According to DFT (r2SCAN), rhombohedral NaInO2 in R-3m, no. 166 has an atomic volume of 12.4 Å³/atom.

According to DFT (PBEsol), Sc3CrC4 in Immm has an atomic volume of 11.1 Å³/atom.

According to DFT (r2SCAN), rhombohedral Nb2In7C in R3m, no. 160 has an atomic volume of 22.0 Å³/atom.

According to DFT (LDA), PdCd2 in Pnma has an atomic volume of 17.0 Å³/atom.